Relaxed structures from a DFT study of Al on Cd's site at the perfect screw dislocation in CdTe (F-43m)

They can include metastable forms and reference structures, such as a clean host or a free molecule. Learned potentials proposed many of the starting structures, and made any amorphous part.

The defect in the dipole's cell (AlCd287Te288, charge +1), relaxed in r2SCAN:
576
Lattice="24.4714 -22.6404 2.3182 23.7863 22.6404 -2.3204 0 0 18.5481" pbc="T T T"
Cd 33.035 11.839 -0.909
Cd 30.347 8.059 -0.788
Cd 16.944 11.739 -0.843
Te 16.921 14.575 -0.784
Te 27.676 7.096 -0.653
Cd 22.299 7.979 -0.651
Te 22.302 10.817 -0.662
Te 30.354 10.895 -0.725
Cd 24.975 11.781 -0.624
Te 24.959 14.617 -0.478
Cd 19.595 15.517 -0.535
Cd 27.63 15.585 -0.526
Te 19.536 18.341 -0.221
Te 27.573 18.416 -0.242
Cd 22.199 19.318 -0.162
Te 2.275 -0.475 0.225
Cd 45.149 0.426 0.323
Cd 4.932 0.504 0.28
Cd 14.457 -3.304 0.485
Te 42.485 -0.56 0.455
Te 10.298 -0.44 0.508
Te 4.895 3.334 0.548
Te 36.063 -4.134 0.593
Cd 7.56 4.282 0.75
Te 33.304 -7.917 0.817
Cd 39.748 4.179 0.781
Te 7.564 7.124 0.805
Cd 36.061 -6.95 0.949
Cd 37.033 0.392 0.923
Te 37.064 3.228 1.028
Te 39.73 7.021 0.972
Cd 10.25 8.012 1.078
Cd 12.94 11.803 1.132
Cd 34.378 8.028 1.238
Te 12.941 3.255 1.288
Te 15.605 7.028 1.338
Cd 11.92 -6.967 1.404
Cd 12.92 0.416 1.399
Te 34.371 10.868 1.386
Cd 15.626 4.184 1.53
Te 31.694 7.118 1.518
Cd 18.286 7.958 1.546
Te 18.283 10.797 1.486
Te 9.248 -7.96 1.604
Cd 31.691 4.287 1.578
Cd 28.999 11.822 1.608
Te 11.935 -4.13 1.723
Te 20.988 3.256 1.735
Te 23.651 7.059 1.675
Cd 26.323 8.021 1.668
Te 26.326 10.858 1.69
Cd 20.959 11.746 1.656
Cd 38.605 -3.299 1.833
Te 34.405 -0.497 1.833
Te 29.03 3.319 1.775
Cd 23.655 4.225 1.806
Te 20.939 14.581 1.781
Te 28.991 14.659 1.774
Te 18.353 -0.559 1.859
Cd 23.609 15.547 1.852
Cd 6.45 -3.243 1.974
Cd 21.012 0.424 1.988
Cd 29.063 0.497 2.042
Te 26.404 -0.468 2.096
Te 23.548 18.375 2.137
Cd 26.212 19.352 2.102
Te 23.886 -4.262 2.499
Cd 18.525 -3.344 2.526
Cd 26.531 -3.269 2.541
Te 46.515 -0.512 2.612
Te 6.28 -0.449 2.58
Cd 0.92 0.465 2.563
Te 31.951 -4.363 2.715
Cd 24.004 -18.408 2.832
Cd 23.961 -7.086 2.79
Te 15.873 -4.295 2.812
Cd 34.619 -3.224 2.808
Cd 41.088 0.366 2.818
Cd 8.926 0.531 2.831
Te 21.336 -19.381 2.898
Te 21.302 -8.057 2.862
Te 29.498 -7.924 2.863
Al 32.005 -7.023 2.94
Te 24.007 -15.567 2.963
Cd 26.676 -14.596 2.974
Te 26.701 -11.744 2.951
Cd 21.298 -10.892 2.984
Cd 29.382 -10.83 3.033
Cd 18.622 -14.68 3.088
Te 18.628 -11.841 3.149
Cd 15.925 -7.117 3.11
Te 38.439 -0.658 3.108
Te 41.087 3.212 3.071
Te 8.918 3.358 3.079
Te 34.726 -11.771 3.244
Te 37.385 -7.991 3.277
Cd 38.394 8.002 3.314
Cd 35.722 4.216 3.379
Te 11.589 7.067 3.422
Cd 13.257 -10.816 3.502
Te 35.719 7.056 3.53
Te 14.257 10.839 3.482
Cd 11.591 4.218 3.575
Cd 14.272 7.994 3.635
Te 13.257 -7.976 3.679
Cd 33.034 11.839 3.728
Te 14.309 -0.652 3.848
Cd 30.346 8.058 3.848
Cd 16.944 11.733 3.797
Cd 40.065 -7.119 3.851
Cd 7.883 -7.033 3.95
Te 16.957 3.213 3.878
Te 33.049 3.342 3.883
Te 19.627 7.018 3.88
Te 30.353 10.895 3.912
Te 16.925 14.568 3.86
Cd 19.628 4.178 4.037
Te 27.676 7.092 3.983
Cd 22.299 7.98 3.989
Te 22.302 10.818 3.978
Cd 24.975 11.781 4.015
Te 40.002 -4.299 4.148
Cd 16.954 0.364 4.132
Cd 33.065 0.526 4.141
Te 25.011 3.297 4.136
Cd 27.679 4.259 4.089
Cd 19.598 15.516 4.106
Cd 27.631 15.585 4.111
Cd 10.462 -3.182 4.173
Te 24.96 14.617 4.161
Te 7.817 -4.192 4.254
Te 22.385 -0.509 4.337
Cd 42.664 -3.346 4.431
Te 30.434 -0.513 4.356
Cd 25.042 0.471 4.395
Te 19.537 18.34 4.416
Te 27.573 18.416 4.395
Cd 22.199 19.316 4.475
Cd 22.531 -3.316 4.8
Te 19.879 -4.296 4.861
Te 27.913 -4.223 4.873
Te 2.275 -0.474 4.861
Cd 4.933 0.504 4.916
Cd 30.579 -3.285 5.004
Cd 45.147 0.42 4.96
Te 25.352 -19.343 5.139
Te 25.357 -8.019 5.098
Cd 14.457 -3.304 5.123
Te 42.483 -0.562 5.089
Te 10.299 -0.439 5.145
Cd 19.972 -18.459 5.234
Cd 28.016 -18.377 5.188
Te 33.269 -7.883 5.16
Cd 19.946 -7.12 5.176
Cd 28.012 -7.033 5.184
Te 36.055 -4.112 5.241
Te 4.896 3.334 5.184
Te 28.013 -15.537 5.295
Cd 22.643 -14.659 5.287
Te 22.655 -11.818 5.297
Cd 25.321 -10.858 5.266
Te 19.972 -15.619 5.391
Cd 30.685 -14.601 5.431
Te 30.682 -11.748 5.377
Te 17.28 -8.063 5.42
Cd 39.76 4.193 5.418
Cd 7.561 4.286 5.386
Te 7.563 7.127 5.443
Cd 17.278 -10.897 5.477
Cd 33.342 -10.797 5.49
Cd 36.036 -6.934 5.504
Cd 37.061 0.424 5.559
Te 39.735 7.032 5.608
Te 37.076 3.255 5.664
Cd 10.239 8.059 5.698
Te 14.598 -11.798 5.791
Cd 12.904 11.837 5.753
Te 12.941 3.256 5.928
Cd 34.378 8.029 5.873
Cd 11.919 -6.967 6.041
Cd 12.92 0.416 6.038
Te 15.603 7.03 5.98
Te 34.371 10.87 6.022
Te 18.281 10.797 6.129
Te 9.248 -7.959 6.242
Cd 15.626 4.186 6.17
Cd 31.692 4.285 6.211
Te 31.695 7.117 6.152
Cd 18.285 7.958 6.187
Cd 28.998 11.822 6.245
Te 23.652 7.058 6.314
Cd 26.325 8.02 6.304
Te 26.326 10.857 6.327
Cd 20.956 11.745 6.296
Te 11.935 -4.13 6.361
Te 20.989 3.255 6.375
Te 29.036 3.302 6.4
Cd 23.656 4.224 6.445
Te 20.939 14.579 6.421
Te 28.99 14.659 6.412
Cd 38.617 -3.288 6.471
Te 18.355 -0.559 6.498
Te 34.439 -0.425 6.472
Cd 23.609 15.545 6.491
Cd 6.451 -3.242 6.611
Cd 21.015 0.423 6.629
Te 26.414 -0.48 6.725
Cd 29.08 0.474 6.658
Cd 26.212 19.349 6.739
Te 23.548 18.373 6.775
Te 23.896 -4.267 7.13
Cd 18.527 -3.344 7.166
Cd 26.549 -3.285 7.179
Te 46.514 -0.514 7.249
Te 6.281 -0.449 7.217
Cd 0.919 0.461 7.2
Te 31.968 -4.178 7.347
Cd 23.979 -7.094 7.409
Te 21.328 -19.388 7.534
Cd 23.996 -18.423 7.469
Te 21.311 -8.056 7.489
Te 29.337 -7.995 7.505
Te 15.874 -4.293 7.451
Cd 34.615 -3.146 7.451
Cd 41.095 0.368 7.457
Cd 8.926 0.532 7.467
Te 23.989 -15.586 7.601
Cd 26.658 -14.628 7.616
Te 26.66 -11.787 7.593
Cd 21.301 -10.89 7.618
Cd 31.986 -7.004 7.6
Cd 18.628 -14.674 7.723
Cd 29.324 -10.837 7.691
Cd 15.926 -7.115 7.747
Te 38.446 -0.652 7.744
Te 41.087 3.213 7.709
Te 8.916 3.359 7.715
Te 18.63 -11.837 7.783
Te 34.688 -11.724 7.842
Te 37.339 -7.959 7.873
Cd 35.725 4.226 8.017
Te 11.578 7.085 8.043
Cd 38.397 8.008 7.951
Cd 13.257 -10.816 8.138
Te 14.237 10.857 8.101
Cd 11.587 4.235 8.204
Te 35.721 7.065 8.168
Te 13.258 -7.975 8.315
Cd 14.259 8.012 8.265
Cd 16.926 11.744 8.428
Cd 33.035 11.84 8.365
Cd 40.03 -7.115 8.469
Te 14.309 -0.649 8.487
Te 16.957 3.214 8.517
Te 33.051 3.364 8.523
Te 19.626 7.018 8.52
Cd 30.349 8.058 8.483
Te 30.355 10.895 8.547
Te 16.91 14.579 8.482
Cd 7.882 -7.033 8.588
Te 27.681 7.086 8.615
Cd 22.299 7.978 8.627
Te 22.3 10.816 8.618
Cd 19.628 4.178 8.675
Cd 27.687 4.25 8.716
Cd 24.973 11.779 8.652
Cd 19.586 15.515 8.738
Cd 27.628 15.583 8.75
Te 40.002 -4.298 8.785
Cd 10.461 -3.181 8.812
Cd 16.955 0.365 8.77
Cd 33.057 0.547 8.784
Te 25.018 3.291 8.769
Te 24.957 14.615 8.801
Te 7.817 -4.192 8.892
Te 22.394 -0.515 8.972
Te 30.417 -0.454 9.014
Cd 25.054 0.464 9.024
Te 27.571 18.414 9.033
Cd 42.663 -3.348 9.068
Te 19.537 18.34 9.053
Cd 22.199 19.316 9.112
Cd 22.541 -3.323 9.433
Te 19.886 -4.298 9.497
Te 27.923 -4.226 9.513
Te 2.274 -0.478 9.498
Cd 30.579 -3.236 9.629
Cd 45.149 0.419 9.598
Cd 4.932 0.499 9.553
Te 42.485 -0.563 9.729
Te 25.351 -19.349 9.776
Cd 28.016 -18.385 9.826
Te 25.312 -8.025 9.751
Cd 19.953 -7.122 9.805
Cd 27.972 -7.052 9.809
Cd 14.457 -3.301 9.762
Te 10.298 -0.438 9.782
Te 4.894 3.328 9.823
Cd 19.972 -18.462 9.873
Te 28.012 -15.547 9.934
Cd 22.636 -14.664 9.926
Te 22.642 -11.825 9.936
Cd 25.306 -10.861 9.906
Te 33.365 -7.947 9.933
Te 36.067 -4.12 9.871
Te 19.966 -15.622 10.029
Te 30.693 -11.752 10.006
Cd 7.558 4.281 10.024
Cd 30.681 -14.594 10.07
Cd 17.28 -10.895 10.112
Te 17.285 -8.061 10.054
Cd 39.759 4.192 10.055
Te 7.561 7.119 10.079
Cd 33.365 -10.794 10.164
Cd 36.039 -6.955 10.174
Cd 37.055 0.423 10.197
Te 39.733 7.032 10.246
Te 37.075 3.254 10.3
Cd 10.241 8.035 10.345
Te 14.599 -11.793 10.428
Cd 12.904 11.831 10.396
Cd 34.382 8.035 10.513
Te 12.936 3.267 10.56
Te 15.594 7.039 10.609
Cd 11.921 -6.967 10.678
Cd 12.918 0.427 10.672
Te 34.374 10.875 10.66
Cd 15.621 4.195 10.803
Te 31.698 7.128 10.793
Cd 18.277 7.965 10.82
Te 18.269 10.804 10.759
Te 9.249 -7.959 10.879
Cd 31.694 4.298 10.853
Te 23.656 7.054 10.948
Cd 26.329 8.014 10.936
Cd 20.947 11.746 10.931
Cd 29 11.82 10.881
Te 11.936 -4.13 10.998
Te 20.993 3.252 11.009
Te 29.033 3.331 11.047
Te 26.329 10.852 10.962
Te 28.99 14.657 11.048
Cd 38.6 -3.294 11.109
Te 18.359 -0.561 11.133
Te 34.434 -0.433 11.1
Cd 23.662 4.219 11.077
Te 20.926 14.581 11.058
Cd 23.599 15.544 11.128
Cd 6.449 -3.244 11.249
Cd 21.02 0.419 11.261
Cd 29.065 0.508 11.314
Te 26.412 -0.476 11.366
Te 23.546 18.373 11.413
Cd 26.21 19.349 11.377
Te 23.898 -4.265 11.771
Cd 18.532 -3.346 11.801
Cd 26.553 -3.284 11.804
Cd 0.92 0.46 11.838
Te 6.28 -0.451 11.856
Te 46.515 -0.515 11.888
Te 31.957 -4.195 11.973
Cd 23.998 -18.424 12.106
Te 21.294 -8.059 12.133
Te 29.342 -7.987 12.134
Cd 23.955 -7.091 12.059
Te 15.877 -4.294 12.087
Cd 34.598 -3.168 12.062
Cd 41.093 0.368 12.094
Cd 8.926 0.53 12.106
Te 21.33 -19.389 12.172
Te 23.989 -15.587 12.238
Cd 26.657 -14.626 12.248
Te 26.663 -11.786 12.225
Cd 21.293 -10.893 12.256
Cd 29.329 -10.826 12.304
Cd 32.016 -7.034 12.257
Te 41.088 3.214 12.346
Cd 18.624 -14.676 12.361
Te 18.623 -11.839 12.422
Cd 15.934 -7.116 12.384
Te 38.445 -0.651 12.381
Te 8.916 3.358 12.355
Te 34.7 -11.757 12.507
Te 37.365 -7.967 12.538
Cd 38.398 8.007 12.59
Cd 35.726 4.225 12.654
Te 11.578 7.081 12.696
Te 14.238 10.852 12.746
Cd 13.261 -10.813 12.776
Cd 11.586 4.231 12.847
Te 35.722 7.064 12.806
Cd 14.261 8.007 12.906
Te 13.264 -7.972 12.953
Cd 33.037 11.84 13.003
Cd 40.042 -7.116 13.115
Te 14.308 -0.649 13.118
Te 16.957 3.215 13.146
Te 19.625 7.019 13.149
Cd 30.349 8.061 13.125
Cd 16.927 11.742 13.069
Te 16.902 14.578 13.135
Cd 7.883 -7.034 13.224
Te 33.052 3.361 13.16
Te 22.3 10.816 13.248
Te 30.356 10.897 13.187
Cd 19.628 4.179 13.305
Te 27.679 7.096 13.258
Cd 22.299 7.977 13.258
Cd 24.974 11.778 13.285
Te 40.006 -4.296 13.418
Cd 10.461 -3.183 13.448
Cd 16.954 0.366 13.401
Cd 33.061 0.542 13.412
Te 25.017 3.294 13.409
Cd 27.683 4.263 13.365
Te 24.957 14.614 13.432
Cd 19.579 15.516 13.38
Cd 27.628 15.583 13.384
Te 7.816 -4.193 13.529
Te 22.393 -0.513 13.611
Cd 42.664 -3.344 13.704
Te 30.417 -0.448 13.654
Cd 25.051 0.467 13.662
Te 19.534 18.341 13.691
Te 27.571 18.414 13.669
Cd 22.197 19.316 13.75
Te 19.886 -4.298 14.136
Te 27.921 -4.224 14.149
Cd 22.54 -3.321 14.07
Te 2.275 -0.477 14.137
Cd 30.577 -3.235 14.24
Cd 45.148 0.42 14.235
Cd 4.932 0.502 14.192
Te 25.35 -19.35 14.414
Te 25.309 -8.024 14.391
Cd 27.968 -7.052 14.421
Cd 14.458 -3.302 14.396
Te 42.484 -0.561 14.367
Te 10.298 -0.44 14.42
Cd 19.972 -18.461 14.509
Cd 28.016 -18.385 14.462
Cd 25.307 -10.861 14.533
Cd 19.954 -7.122 14.455
Te 36.069 -4.126 14.501
Te 4.895 3.333 14.461
Te 28.011 -15.547 14.568
Cd 22.636 -14.664 14.561
Te 22.642 -11.824 14.573
Te 30.692 -11.753 14.631
Te 33.37 -7.957 14.63
Te 19.966 -15.622 14.666
Cd 30.681 -14.596 14.701
Te 17.286 -8.062 14.697
Cd 39.759 4.192 14.692
Cd 7.56 4.285 14.662
Te 7.563 7.126 14.716
Cd 17.281 -10.896 14.754
Cd 33.365 -10.803 14.806
Cd 36.043 -6.957 14.819
Cd 37.062 0.421 14.83
Te 37.075 3.252 14.938
Te 39.735 7.031 14.884
Cd 10.24 8.047 14.992
Cd 12.913 11.819 15.044
Te 14.6 -11.794 15.067
Te 12.941 3.257 15.196
Te 15.602 7.031 15.244
Cd 34.381 8.029 15.151
Cd 11.922 -6.967 15.314
Cd 12.919 0.417 15.308
Te 34.373 10.87 15.298
Cd 15.626 4.187 15.438
Te 31.697 7.121 15.431
Te 18.279 10.8 15.393
Te 9.25 -7.958 15.516
Cd 31.694 4.29 15.491
Cd 18.283 7.961 15.455
Cd 28.999 11.823 15.519
Te 11.937 -4.13 15.634
Te 20.989 3.255 15.644
Te 23.652 7.057 15.584
Cd 26.324 8.021 15.577
Te 26.327 10.858 15.599
Cd 20.956 11.745 15.565
Cd 38.601 -3.298 15.739
Te 34.436 -0.433 15.737
Te 29.032 3.325 15.69
Cd 23.657 4.223 15.714
Te 20.936 14.58 15.69
Te 28.99 14.66 15.685
Te 18.355 -0.559 15.768
Cd 23.607 15.545 15.762
Cd 6.448 -3.244 15.885
Cd 21.014 0.423 15.896
Te 26.409 -0.47 16.007
Cd 29.068 0.501 15.958
Te 23.547 18.373 16.049
Cd 26.211 19.351 16.013
Te 23.894 -4.266 16.412
Cd 18.528 -3.344 16.436
Cd 26.544 -3.278 16.427
Te 6.28 -0.451 16.493
Te 46.515 -0.513 16.525
Cd 0.919 0.464 16.475
Te 31.968 -4.189 16.601
Cd 23.997 -18.423 16.742
Cd 23.976 -7.092 16.711
Te 15.875 -4.295 16.722
Cd 34.614 -3.164 16.69
Cd 41.088 0.365 16.732
Cd 8.925 0.53 16.743
Te 21.328 -19.387 16.81
Te 21.309 -8.055 16.779
Te 29.333 -7.998 16.762
Te 23.988 -15.585 16.874
Cd 26.657 -14.628 16.881
Te 26.66 -11.787 16.858
Cd 21.301 -10.891 16.896
Cd 29.326 -10.841 16.923
Cd 31.98 -7.014 16.895
Cd 18.627 -14.676 17
Cd 15.928 -7.116 17.022
Te 38.44 -0.659 17.02
Te 41.086 3.211 16.984
Te 8.918 3.357 16.991
Te 18.63 -11.838 17.061
Te 34.694 -11.736 17.17
Te 37.336 -7.976 17.204
Cd 38.395 8.002 17.227
Cd 35.722 4.215 17.293
Te 11.588 7.069 17.327
Cd 13.259 -10.815 17.414
Te 35.72 7.055 17.444
Te 14.258 10.839 17.382
Cd 11.592 4.22 17.482
Cd 14.271 7.994 17.543
Te 13.259 -7.975 17.59
Cd 40.024 -7.121 17.764
Te 14.308 -0.651 17.757
Te 16.957 3.213 17.785
Te 33.049 3.345 17.799
Te 19.626 7.018 17.787
Cd 7.883 -7.033 17.86
Cd 19.628 4.178 17.944
Cd 16.954 0.364 18.039
Cd 33.057 0.527 18.049
Te 25.011 3.297 18.047
Cd 27.678 4.263 18.002
Te 40 -4.299 18.058
Cd 10.462 -3.183 18.083
Te 7.817 -4.192 18.165
Te 22.386 -0.509 18.247
Cd 42.66 -3.345 18.342
Te 30.418 -0.477 18.3
Cd 25.042 0.471 18.3
Cd 22.533 -3.316 18.706
Te 19.88 -4.297 18.772
Te 27.899 -4.217 18.795
Cd 30.555 -3.277 18.848
Te 25.349 -8.018 19.047
Cd 28.004 -7.032 19.047
Te 25.351 -19.344 19.05
Cd 19.971 -18.46 19.148
Cd 28.016 -18.378 19.1
Cd 19.947 -7.12 19.088
Te 28.012 -15.537 19.206
Cd 22.642 -14.659 19.2
Te 22.655 -11.818 19.213
Cd 25.32 -10.858 19.173
Te 19.971 -15.62 19.305
Cd 30.684 -14.599 19.34
Te 30.689 -11.747 19.263
Te 17.281 -8.064 19.333
Cd 17.279 -10.898 19.39
Cd 33.358 -10.828 19.48
Te 14.599 -11.798 19.704
